unsupported 6-cation-layer (100) slab cleaved from ferroelectric o-Hf<sub>0.5</sub>Zr<sub>0.5</sub>O<sub>2</sub> (Pca21), polar axis ∥ c, Hf–Zr alternating planes, 1×2 cell, bare, 1 Mg on Hf and 1 V_O per 51 Å² cell, dopants one cation layer beneath the surface at the lower-vacuum-level face (as found before doping)
functional: r²SCAN+rVV10
remark: this method missed its lab check; the doped film is only metastable with the dopants in the middle; includes a rearrangement of a face with the dopants in the middle
segregation energy relative to the film midplane, with E<sub>seg</sub> < 0 meaning segregation is favourable: -0.583 eV per Mg